DFT results

Stillinger-Weber (force field) gives Zn3SeTe2 in I-4m2 (Imm2 order) an energy relative to the I4̄m2 ordering of 0.004 meV/atom.

DFT-PBE predicts that LuNi₂B₂C in #139 has an electronic DOS in a window of about ±0.2 eV centered on the Fermi energy of 0.488 states/eV per atom.

DFT-PBE predicts that D023 HfAl₃ in #139 ((110) biaxial strain, ε = +3%) has a cell volume per atom of 18 Å3/atom.

DFT-PBE predicts that Sn3C2Ge in I-4m2 (+2% uniaxial strain along [110]) (remark: doubtful) has an electronic DOS in a window of about ±0.2 eV centered on the Fermi energy of 0.077 states/eV per atom.